* chalcopyrite AgInS2 (space group I-42d), -2% biaxial strain in the (110) plane: SevenNet-l3i5 (machine-learned potential) frequency of the lowest Γ-point optical mode (negative values denote imaginary frequencies) 34.27 cm^-1
* gadolinium indium nitride (GdInN2) (space group No. 166): DFT-PBE maximum spin magnetic moment on a single atom 6.754 μ_B